Calculated properties

Calculations on Ba4Fe6O13 in I-43m with r2SCAN+U yield a ρ_calc of 4.07 g/cm^3 and an energy relative to competing phases of 69 meV atom⁻¹.
Calculations on the (101) surface of Rb2Au3In in Pmma with r²SCAN yield a workfunction of 2.29 eV.